Simulation summary

amorphous indium-zinc oxide (5:1 In:Zn), O atom (neighbours In at 2.08 Å (which has 6 O), In at 2.22 Å (6 O), Zn at 2.25 Å (5 O), In at 2.27 Å (6 O)), defect-free quenched configuration #2, spectral broadening 1 eV, measured ZnO peak used as the energy calibration standard / LAK with a full core hole on r2SCAN geometries (remark: such values missed their lab check; a learned potential made the glass) / photon energy of the 5th of 5 absorption maxima at the oxygen K edge: 543.7 eV
amorphous Ga-Zn oxide (Ga:Zn = 1:1), O atom (neighbours Ga at 1.83 Å (which has 4 O), Ga at 1.86 Å (4 O), Zn at 2.03 Å (4 O)), defect-free, quenched sample 6, 1 eV broadening, energy scale calibrated to ZnO's measured peak / LAK with a full core hole on r2SCAN geometries (remark: such values missed their lab check; a learned potential made the glass) / photon energy of the 5th of 5 absorption maxima at the oxygen K edge: 547.4 eV